First-principles data

Formula; Case; Functional; Remark; Maximum total electron-impact ionization cross section [Å²]; Peak position of the electron-impact ionization cross section [eV]
gaseous InMeCl; name: chloro(methyl)indium; binary-encounter-Bethe (BEB) theory on Hartree-Fock orbitals with an ωB97M-V threshold; not checked against measurements; 10.4; 70
gaseous RuCpMe; name: (cyclopentadienyl)(methyl)ruthenium; binary-encounter-Bethe (BEB) theory on Hartree-Fock orbitals with an ωB97M-V threshold; "not checked against measurements; Hartree-Fock's electronic state may differ from DFT's"; 20.0; 73
gaseous Mo(NtBu)Cl2; name: (tert-butylimido)dichloromolybdenum; binary-encounter-Bethe (BEB) theory on Hartree-Fock orbitals with an ωB97M-V threshold; "not checked against measurements; Hartree-Fock's electronic state may differ from DFT's"; 22.0; 76
gaseous Ta(NH2)4; name: tetraamidotantalum; binary-encounter-Bethe (BEB) theory on Hartree-Fock orbitals with an ωB97M-V threshold; "not checked against measurements; Hartree-Fock's electronic state may differ from DFT's"; 15.8; 75
gaseous BiPh2; name: diphenylbismuth; binary-encounter-Bethe (BEB) theory on Hartree-Fock orbitals with an ωB97M-V threshold; not checked against measurements; 29.5; 70
gaseous Ru(chd)(CO); name: carbonyl(1,3-cyclohexadiene)ruthenium; binary-encounter-Bethe (BEB) theory on Hartree-Fock orbitals with an ωB97M-V threshold; "not checked against measurements; Hartree-Fock's electronic state may differ from DFT's"; 22.7; 76
gaseous SnCl2(NEtMe); name: dichloro(ethylmethylamido)tin; binary-encounter-Bethe (BEB) theory on Hartree-Fock orbitals with an ωB97M-V threshold; not checked against measurements; 19.9; 70
gaseous Sb(NH2); name: amidoantimony; binary-encounter-Bethe (BEB) theory on Hartree-Fock orbitals with an ωB97M-V threshold; "not checked against measurements; a ground state's spin is unsure"; 7.55; 58
gaseous Pt(CO)3(PH3); name: tricarbonyl(phosphine)platinum; binary-encounter-Bethe (BEB) theory on Hartree-Fock orbitals with an ωB97M-V threshold; "not checked against measurements; Hartree-Fock's electronic state may differ from DFT's"; 17.5; 84
gaseous InBr2; name: indium dibromide; binary-encounter-Bethe (BEB) theory on Hartree-Fock orbitals with an ωB97M-V threshold; not checked against measurements; 11.8; 64
gaseous ScBr3; name: scandium tribromide; binary-encounter-Bethe (BEB) theory on Hartree-Fock orbitals with an ωB97M-V threshold; "not checked against measurements; Hartree-Fock's electronic state may differ from DFT's"; 14.7; 63
gaseous YCl2(NEtMe); name: dichloro(ethylmethylamido)yttrium; binary-encounter-Bethe (BEB) theory on Hartree-Fock orbitals with an ωB97M-V threshold; "not checked against measurements; Hartree-Fock's electronic state may differ from DFT's"; 20.4; 73